DFT results

Q: What does r2SCAN+rVV10 give for RbFeSe₂ (space group #15)?
A: The total magnetic moment per atom is 0.00 Bohr magnetons per atom.

Task: estimate the r2SCAN+U result for CsMnHP3O10 (space group C2).
Answer: total magnetic moment per atom 0.00 Bohr magnetons per atom

Q: What does r2SCAN+U give for rhodonite (CaMn₄Si₅O₁₅)?
A: The total magnetic moment per atom is 0.00 Bohr magnetons per atom.

Experiment gives Mn2Ga (D022, I4/mmm) a saturation moment per atom of 0.47 μB.
Q: What does r2SCAN give for Mn2Ga (space group I4/mmm)?
A: The total magnetic moment per atom is 0.00 Bohr magnetons per atom.

Q: What does r2SCAN+U give for La₂CoIrO₆ (space group #14)?
A: The total magnetic moment per atom is 0.40 Bohr magnetons per atom.

Q: What does r2SCAN+U give for Sr₃Fe₂RuO₉ (space group #164)?
A: The total magnetic moment per atom is 0.40 Bohr magnetons per atom.

Q: What does r2SCAN give for double perovskite Ba₂CaIrO₆?
A: The total magnetic moment per atom is 0.00 Bohr magnetons per atom.

Task: estimate the r2SCAN+U result for BaWF₇ (space group #11).
Answer: total magnetic moment per atom 0.11 Bohr magnetons per atom

Task: estimate the r2SCAN result for La₆IrO₁₂ (space group #148).
Answer: total magnetic moment per atom 0.00 Bohr magnetons per atom

Q: What does r2SCAN+U give for MnPO4 (space group Pnma)?
A: The total magnetic moment per atom is 0.00 Bohr magnetons per atom.

Task: estimate the r2SCAN+U+rVV10 result for Bi₂CoO₃(SO₄) (space group #57).
Answer: total magnetic moment per atom 0.00 Bohr magnetons per atom

Q: What does r2SCAN+U give for AgCoF3 (space group R-3c)?
A: The total magnetic moment per atom is 0.00 Bohr magnetons per atom.